- KLiCdO$_2$ (space group C2/m, no. 12): r2SCAN ΔE$_{hull}$ 7 meV atom⁻¹, cohesive energy E$_c$ 3.33 eV per atom, mass density 4.33 g/cm³